DFT results

compound  symmetry  method  remark  mixing energy relative to CsCl and AgCl in the Fm-3m structure [meV atom⁻¹]
CsAg3Cl4  Pm-3m  MACE-MPA-0 (machine-learned potential)  doubtful: the cell and its end members may not have kept one structure  202.3